* surface reaction Si2H6_ad → SiH3SiH2_ad + H_ad on Si-terminated WSi2(112) (tetragonal phase) in the presence of 8.0 coadsorbed Cl per nm², 1.24 nm² cell: r2SCAN+rVV10//rev-vdW-DF2 (remark: the same calculation in rev-vdW-DF2 missed its lab check on clean surfaces' barriers; the surface itself rearranges; the layer rearranges into a lower form than its reference; the layer rearranges into a higher form than its reference, and a lower one may exist; the layer has a lower arrangement that the search missed; the saddle has no imaginary mode on a rigid slab; may include a further rebuilding of the surface) reverse activation barrier from the separately adsorbed products 0.13 eV
* surface reaction SiH2I2_ad → SiHI2_ad + H_ad on Si-terminated TaSi2(10-12) in the presence of 6.5 coadsorbed I per nm², 1.53 nm² cell: optB88-vdW//rev-vdW-DF2 (remark: the same calculation in rev-vdW-DF2 missed its lab check on clean surfaces' barriers; the surface itself rearranges; the layer rearranges into a higher form than its reference, and a lower one may exist; the barrier may be far too high, as the path may not begin at the reactant's lowest pose; the search may have missed a lower arrangement of the layer; a lower path, on which other bonds change too, may exist) reverse activation barrier from the separately adsorbed products 1.41 eV
* SiH3CH3(ads) → SiH2CH3(ads) + H(ads) on Mo3Si(110) (Si termination, Si precoverage 17.7 nm⁻²), 1.35 nm² cell: rev-vdW-DF2 (remark: this method missed its lab check on clean surfaces' barriers; the surface itself rearranges; the layer rearranges into a lower form than its reference; the search may have missed a lower arrangement of the layer) reverse activation barrier from the separately adsorbed products 1.29 eV
* reaction SiH2Cl2* → SiH2Cl* + Cl* on Ru/Si-terminated CsCl-type RuSi(110) with 2.1 trimethylenemethane (tmm) per nm² preadsorbed, 0.97 nm² cell, tmm: trimethylenemethane: RPBE//rev-vdW-DF2 (remark: the barrier may be far too high, as the path may not begin at the reactant's lowest pose) reverse activation barrier from the separately adsorbed products 1.26 eV, energy of the transition state relative to the gas-phase reactant 0.61 eV, energy of the transition state less that on the clean surface, both relative to the gas 0.39 eV
* HCOOH* → CHOH* + O* on Ir(111) precovered with 7.8 CO/nm², 1.03 nm² cell: optB88-vdW//rev-vdW-DF2 (remark: the same calculation in rev-vdW-DF2 missed its lab check on clean surfaces' barriers; the layer rearranges into a higher form than its reference, and a lower one may exist; the barrier may be too high, as the path starts above the reactants' lowest state) reverse activation barrier from the separately adsorbed products 0.78 eV
* SiH2I2* → SiHI2* + H* on NiSi(111), Ni/Si termination, 1.9 OCH(CH3)CH2NMe2 per nm² precoverage, 1.54 nm² cell, dmap: 1-dimethylamino-2-propoxide: r2SCAN+rVV10//rev-vdW-DF2 (remark: the same calculation in rev-vdW-DF2 missed its lab check on clean surfaces' barriers; the layer rearranges into a lower form than its reference; the layer has a lower arrangement that the search missed) reverse activation barrier from the separately adsorbed products 1.44 eV
* the reaction Si3H8* → SiH3SiH2* + SiH3* on Co/Si-terminated CoSi(100) precovered with 1.3 iPr-amd per nm², 1.56 nm² cell, iPr-amd: N,N'-diisopropylacetamidinate: RPBE//rev-vdW-DF2 reverse activation barrier from the separately adsorbed products 1.36 eV, energy of the transition state relative to the gas-phase reactant -0.63 eV
* the reaction SiH2I2* → SiH2I* + I* on Si-terminated tetragonal MoSi2(112) precovered with 14.5 F per nm², 1.24 nm² cell: RPBE//rev-vdW-DF2 (remark: the surface itself rearranges; the layer rearranges into a higher form than its reference, and a lower one may exist; the layer has a lower arrangement that the search missed; may include a further rebuilding of the surface; only an estimate, as no saddle converged) reverse activation barrier from the separately adsorbed products 4.15 eV
* reaction Si2H6* → 2 SiH3* on Si-terminated IrSi(011) (axes b < a < c) precovered with 7.6 Si per nm², 1.57 nm² cell: RPBE//rev-vdW-DF2 reverse activation barrier from the separately adsorbed products 1.80 eV, energy of the transition state relative to the gas-phase reactant 0.98 eV
* SiH2I2* dissociation to SiHI2* + H* on the (111) face of Si-terminated CoSi2 carrying 1.3 ⁱPr-amd per nm², 1.49 nm² cell, iPr-amd: N,N'-diisopropylacetamidinate: RPBE//rev-vdW-DF2 (remark: the barrier may be too low, as DFT didn't follow the whole path) reverse activation barrier from the separately adsorbed products 1.46 eV, energy of the transition state relative to the gas-phase reactant 1.86 eV
* loss of cyclo[CCH2CH2CHCHCH2CH2CH] from adsorbed Rh(cyclo[CCH2CH2CHCHCH2CH2CH]), leaving adsorbed Rh and adsorbed cyclo[CCH2CH2CHCHCH2CH2CH], on rhodium(211) covered beforehand with 15.0 O per nm², 1.07 nm² cell: rev-vdW-DF2 (remark: this method missed its lab check on clean surfaces' barriers; the surface itself rearranges; the layer rearranges into a higher form than its reference, and a lower one may exist; the search may have missed a lower arrangement of the layer; a lower path may have been missed; only an estimate, as no saddle converged) reverse activation barrier from the separately adsorbed products 1.00 eV
* reaction Al(hfac)* → Al* + hfac* on Al-terminated θ-CuAl2(001) precovered with 8.2 F per nm², 1.83 nm² cell, hfac: hexafluoroacetylacetonate: r2SCAN+rVV10//rev-vdW-DF2 (remark: the same calculation in rev-vdW-DF2 missed its lab check on clean surfaces' barriers; the surface itself rearranges; the layer rearranges into a lower form than its reference; an adsorbed state may be short-lived; the barrier may be too high, as the path starts above the reactants' lowest state; the layer rearranges into a higher form than its reference, and a lower one may exist; may include a further rebuilding of the surface) reverse activation barrier from the separately adsorbed products 1.63 eV